r2SCAN run on In₄Ga₂AlP₇ (R3m, #160), +1% uniaxial strain along [1-100], other dimensions held finished: calculated minimum direct energy gap = 1.060 eV
r2SCAN+D3(BJ) run on CaAsS₃ (R3̄, #148), on the lattice of CaPS3 finished: calculated minimum direct energy gap = 2.453 eV
HSE06+D3(BJ) run on SnO (Pmn21), -1.5% biaxial strain in the (100) plane, other dimensions held finished: calculated minimum direct energy gap = 2.424 eV, harmonic mean of the directional hole effective masses = 0.706 m₀; vs expt.: unstrained SnO (P4/nmm): smallest direct gap = 2.27 eV
PBEsol run on Li4Sr4As3P (Pm) finished: calculated minimum direct energy gap = 1.004 eV
OFR2 run on Tl₂TeCl₄Br₂ (I4/mmm, #139), on the lattice of Cs2TeCl4Br2 finished: calculated minimum direct energy gap = 2.516 eV
DSH run on Lu₃Cu₃SeS₅ (P31m, #157) finished: calculated minimum direct energy gap = 3.478 eV
mBEEF run on Ac₂HfN₂Se₂ (I4/mmm, #139), on the lattice of Ac2HfN2S2 finished: calculated minimum direct energy gap = 1.369 eV
r2SCAN run on Sc₂S₂Se (Immm, #71), +4.5% shear strain between [001] and [100] finished: calculated minimum direct energy gap = 1.918 eV